First-principles data

| compound | space group | functional | energy above the convex hull [meV/atom] | energy of cohesion [eV per atom] | crystal density [g/cm³] |
|---|---|---|---|---|---|
| Sr$_{3}$OS$_{2}$ | P$\bar{3}$m1 | DFT-r2SCAN | 103 | 4.89 | 4.00 |